optB88-vdW//rev-vdW-DF2 gives an adlayer of (CH3)3CN on Si-terminated TaSi2(10-12) (2.04 nm² cell) (remark: not checked against measurements) an adlayer formation energy per adsorbate at 3.9 nm⁻², from CH₄(g), NH₃(g) and H₂(g) of 2.01 eV.